First-principles data

crystal  functional  remark  d_min(B–Ir), adsorbate B to surface Ir [Å]  d_min(H–Ir), adsorbate H to surface Ir [Å]  r_max(B–H), adsorbate-internal bonds [Å]
BH3* on Ir(211)  rev-vdW-DF2  some starts fell apart, so it may be short-lived  2.16  1.88  1.31